[r2SCAN+U+rVV10] C₄H₈CuN₂O₆ (#14): magnitude of the Cu quadrupole coupling constant = 108 MHz, highest pure quadrupole resonance frequency of copper = 54.2 MHz
[r2SCAN] La₂Au₂Zn₃ (#12): C_abs/V of a small sphere in water (400–700 nm) = 23 μm²/μm³, C_abs/V of a small sphere in water (700–1350 nm) = 4.2 μm²/μm³
[r2SCAN] RhPt2Ge3 (R-3c): intraband plasma frequency = 6.59 eV, rms band velocity at the Fermi level = 8.45 ×10⁵ m/s, product of resistivity and mean free path = 10.1 ×10⁻¹⁶ Ω m², minimum plasma energy ħω_p = 5.54 eV, largest principal value of ωp = 7.06 eV, figure of merit ρλ along the optimal transport axis = 8.87 ×10⁻¹⁶ Ω m²
[r2SCAN] BaIrAgGe (#129): imaginary part of the interband dielectric function at 0.5 eV = 14, imaginary part of the interband dielectric function at 0.75 eV = 25, imaginary part of the interband dielectric function at 1 eV = 18, imaginary part of the interband dielectric function at 1.25 eV = 15, imaginary part of the interband dielectric function at 1.5 eV = 15, imaginary part of the interband dielectric function at 2 eV = 14